Computed values

transition state in the aqueous cleavage of the Sn-N bond of SnF3-NHSn(OH)3 (a cluster model of the oxidised surface of a nitride of Sn) by acid hydrolysis with H3O⁺, 3 further explicit waters, etchant at 1 mol/L, hydrolysis; at this point: Sn-N breaks and H transfer by ωB97M-V/SMD//B3LYP-D4 -> bond order (Wiberg) of the Sn–N linkage to the departing fragment 0.05, IAO charge on the central Sn atom 2.09 e, leaving N atom charge (IAO) -0.97 e